OH-terminated α-cristobalite SiO2(101) with 4.9 single Si-OH groups per nm², band of the O-H stretch of weakly hydrogen-bonded OH bonded to Si (the lower in wavenumber of 2 such; 2 modes per cell) at the reacting site before the step O-H* + Mo(NtBu)2(NMe2)2 → O-Mo(NtBu)2(NMe2)* + HNMe2, cell area 1.6 nm² by r2SCAN+rVV10 (remark: such values missed their lab check in r2SCAN+rVV10; rough for a hydrogen-bonded group) -> band position with Morse anharmonic correction 3499 cm-1